compound & space group & case & functional & density of electronic states g(E) within roughly 0.4 eV on either side of the Fermi level [states/eV per atom] \\
\hline
monoclinic Zr$_{2}$Te (zirconium telluride) & C2/m & V$_{\mathrm{Te}}^{×}$ (site 2 of 2), supercell of 36 atoms & LDA & 0.864 \\
orthorhombic Y-Zn-Ga compound Y$_{4}$ZnGa$_{3}$ & Pmm2 & - & r2SCAN & 0.808 \\
triclinic BC$_{14}$Mo$_{10}$Zr$_{10}$ & P1 & - & r2SCAN & 0.436 \\
Pt3Bi2Se2 & I213 & Te substituting for Se, 1 in 8 & r2SCAN+SOC & 0.308 \\